DFT results

[r2SCAN meta-GGA] (001)-oriented eta-AuSn4 surface (Ccce), 6.5 Å film: surface energy = 0.43 J/m²
[OFR2] RhSn2 intermetallic (Fm-3m), Al-on-Sn substitution (Al_{Sn}), 1 in 16: density of states within about 0.4 eV of the Fermi level = 0.422 states/eV per atom
[HSE06 hybrid DFT] lanthanum ruthenium boride (LaRu4B4) (P42/n), Ca-on-La substitution (Ca_{La}), 1 in 4: density of states within about 0.4 eV of the Fermi level = 0.418 states/eV per atom
[r2SCAN meta-GGA] Nb7Mo intermetallic (I4/mmm), W-on-Mo substitution (W_{Mo}), 1 in 4: lattice constant a = 4.632 Å, lattice constant c = 13.16 Å, mean distance from the doped site to its 8 nearest neighbours = 2.826 Å, change in volume per atom = 0.052 %
[r2SCAN meta-GGA] TiAgIn intermetallic (C2/m), (100) face, 14.3 Å film: mean distance to the nearest neighbour = 2.856 Å, distance between the film's outermost nuclei = 12.33 Å, shortest distance between two atoms = 2.790 Å
[HSE06 hybrid DFT] (110)-oriented Cs3BAs2 surface (C2/c), 6.7 Å film: electron affinity = 1.17 eV
[DFT (PBEsol)] La2Sc intermetallic (R32), (10-10) face, 7.1 Å film: surface energy = 0.95 J/m²
[DFT (PBEsol)] indium hafnium oxide (In2HfO5) (Cmcm), (001) face, 10.7 Å film: electron affinity = 4.14 eV
[r2SCAN meta-GGA] TiMo2Si2C5 (R3m), neutral Ti vacancy, 40-atom cell, from the pure elements: formation energy = 5.24 eV
[r2SCAN+SOC] Sc5HfZn6 intermetallic (Cmmm), (010) face, 20.9 Å film (remark: doubtful: it includes the strain energy of another functional's geometry): surface energy = 1.48 J/m²
[DFT (PBEsol)] Ta3Mo4Cr (P4/mmm): volume = 15.6 Å³ per atom
[r2SCAN+rVV10] LaMn2Al2C (P4/mmm), neutral Al-on-Mn antisite, 24-atom cell: density of states within about 0.4 eV of the Fermi level = 0.455 states/eV per atom, spin polarisation near the Fermi level = 11.15 %, net spin moment of the cell = 17.3 μB, largest spin moment on one atom = 2.849 μB
[AM05] zirconium titanium tantalum silicide (ZrTiTa2Si8) (Amm2), neutral antisite Si on the Ta sublattice (Si_{Ta}), 36-atom cell, from the pure elements (remark: doubtful: it includes the strain energy of another functional's geometry): formation energy = 2.69 eV
[PBEsol+D3] InSbSeTe2 (R-3m), 2D sheet, 1 layer (remark: doubtful): ionization energy = 5.31 eV
[r2SCAN meta-GGA] Ta4Nb4HfTiC10 (P2/m): density = 10.66 g/cm³, mean distance to the nearest neighbour = 2.221 Å, lattice constant a = 5.488 Å, lattice constant b = 3.166 Å, lattice constant c = 13.05 Å, β of the conventional cell = 98.12 °
[rVV10] Mg2InGa intermetallic (P4/mmm), neutral vacant Ga site (Va_{Ga}), 32-atom cell, from the pure elements: formation energy = 0.64 eV